Simulation summary

formula & symmetry & case & theory & ε_trans (⊥ load, ⊥ [1-10]) at ε_axial = +1% [%] & ε_trans (⊥ load, ⊥ [1-10]) at ε_axial = +2.5% [%] & ε_trans (⊥ load, ⊥ [1-10]) at ε_axial = +5% [%] & ε_trans (⊥ load, ⊥ [1-10]) at ε_axial = +7.5% [%] & ε_trans (⊥ load, ⊥ [1-10]) at ε_axial = +10% [%] & ε_trans (⊥ load, ⊥ [1-10]) at ε_axial = +12.5% [%] \\
\hline
InP & F-43m & ordered alloy with arsenic at a site fraction x = 1/8 on the phosphorus sublattice, neutral In8P7As cell of symmetry F-43m, in tension along [111], other stresses relaxed & r2SCAN & -0.2 & -0.5 & -1.0 & -1.4 & -1.7 & -1.9 \\